Calculated properties

formula  symmetry  functional  Fermi-level density of states [per eV per atom]
ditungsten trinitride  P3_1  r2SCAN  0.028
Sr4InS5  I4  r²SCAN+rVV10  0.15
La2TiPd9  P4/mmm  r2SCAN  0.26
LaCoSn3  I4mm  r2SCAN  0.40